Calculated properties

When the band of the antisymmetric Ge-H stretch of GeH3 bonded to Ge (2 modes per cell) at the reacting site after the step GeH4(g) → GeH3* + H* (at neighbouring atoms of two dimers in one row (bare Ge and bare Ge)) on Si(001)-2×1 surface without adsorbates (2.4 nm² supercell) is calculated with rev-vdW-DF2 (remark: the product may have lower forms), the intensity-weighted harmonic frequency ΣI_iω_i/ΣI_i is 2078 1/cm.